r²SCAN predicts that the (110) facet of Mg-Ru-Ga compound MgRuGa (No. 107) (11.2 Å thin film) has a surface formation energy of 1.55 J m⁻².

r²SCAN+SOC predicts that the (100) facet of lanthanum gallium antimonide (La4GaSb) (No. 15) (4.1 Å thin film) has a surface formation energy of 0.99 J m⁻².